Formula & Case & Method & Al-Cl distance (bond that the reaction forms) [Å] & Al-Cl Mayer bond order (bond that the reaction forms) \\
\hline
complex of TaH$_2$Cl$_3$ with AlH$_2$Cl formed when TaHCl$_4$ and AlH$_3$ exchange ligands in the gas phase & multiplicity = 1 & ωB97X-D3(BJ) & 2.11 & 1.16 \\
complex of W(C$_2$H$_5$)Cl$_4$ with Al(C$_2$H$_5$)$_2$Cl formed when WCl$_5$ and Al(C$_2$H$_5$)$_3$ exchange ligands in the gas phase & calculated as a doublet & ωB97X-D3(BJ) & 2.27 & 0.66 \\